DFT (r2SCAN) predicts that La interstitial in a-Si4O5N2 (net charge +2, mean of per-cell minimum-energy sites) (remark: this method missed its lab check; a learned potential made the glass; charge or spin leaves the guest in some cells) has a dNN of La of 2.31 Å.